PBEsol, from the Fermi surface gives Pt3Sc2Si2 (Pbam) an average plasma frequency of 1.75 eV. r2SCAN, from the Fermi surface predicts that Pt2TmSi2 (I4/mmm) has an average plasma frequency of 5.22 eV. r2SCAN, from the Fermi surface gives MoPt2Si3 (Pmc21) an average plasma frequency of 3.63 eV.